HfO$_2$:(Si,Sn) in the polar Pca2₁ phase, on 3.12% and 3.12% of cation sites respectively, zero stress, one Hf$_{30}$SiSnO$_{64}$ special quasirandom structure (SQS)
functional: hybrid DFT (HSE06)
average low-frequency dielectric constant at constant strain: 22.0
static dielectric constant along the long a axis at fixed strain: 18.3
static dielectric tensor component ε$_{22}$ at constant strain: 24.1
static dielectric constant along the polar c axis at fixed strain: 23.8

t-phase Hf$_{0.5}$Zr$_{0.5}$O$_2$ (P42/nmc) with 6.25% La (cation-site basis) and 1.56% compensating O vacancies (O-site basis), epitaxially strained to the (001) plane of the polar phase at -2% biaxial strain, in its own lowest-energy orientation, single Hf$_{15}$Zr$_{15}$La$_2$O$_{63}$ SQS
functional: DFT (LDA)
remark: the same calculation in r2SCAN+rVV10 missed its lab check
average low-frequency dielectric constant at constant strain: 41.4
out-of-plane static dielectric constant (constant strain, c axis in plane): 49.7
smallest principal component of the clamped static dielectric tensor: 23.3
ε$_2$^S (static, ε$_1$^S ≤ ε$_2$^S ≤ ε$_3$^S, principal values): 47.6
largest eigenvalue of the static dielectric tensor at fixed strain: 53.3

t-phase Hf$_{0.5}$Zr$_{0.5}$O$_2$ (P42/nmc) with 3.12% Be (cation-site basis) and 1.56% compensating O vacancies (O-site basis), epitaxially strained to the (001) plane of the polar phase at +2% biaxial strain, in its own lowest-energy orientation, single Zr$_{16}$Hf$_{15}$BeO$_{63}$ SQS
functional: DFT (LDA)
remark: the same calculation in r2SCAN+rVV10 missed its lab check; the tetragonal cell is distorted, and is tetragonal only on average; functionals disagree widely
average low-frequency dielectric constant at constant strain: 34.3
out-of-plane static dielectric constant (constant strain, c axis in plane): 37.5
smallest principal component of the clamped static dielectric tensor: 20.3
ε$_2$^S (static, ε$_1$^S ≤ ε$_2$^S ≤ ε$_3$^S, principal values): 35.1
largest eigenvalue of the static dielectric tensor at fixed strain: 47.5

m-HfO$_2$ (P21/c), pinned to the (101) surface mesh of the polar phase at 0% biaxial strain, own lowest-energy film orientation
functional: DFT (r2SCAN)
remark: not checked against measurements; the monoclinic phase is strongly distorted; linear only in small fields; functionals disagree widely
average low-frequency dielectric constant at constant strain: 52.6
static permittivity normal to the film (at fixed strain, with its long axis at about 45° to the film's normal, its twofold axis in the film's plane and the normal within its acute angle): 30.7
smallest principal component of the clamped static dielectric tensor: 16.8
ε$_2$^S (static, ε$_1$^S ≤ ε$_2$^S ≤ ε$_3$^S, principal values): 29.1
largest eigenvalue of the static dielectric tensor at fixed strain: 111.9